ordered CoSi1.5Ge0.5 (Pn-3m, #224) / LAK (remark: doubtful: it includes the strain energy of another functional's geometry) / mixing enthalpy with respect to Fm-3m CoSi2 and Fm-3m CoGe2: 39.27 meV/atom